Computed values

Calculations on Zn₂SnAs₃ (#8) with MVS yield a D(E) averaged from about 0.2 eV below to about 0.2 eV above E_F of 0.411 states/eV per atom.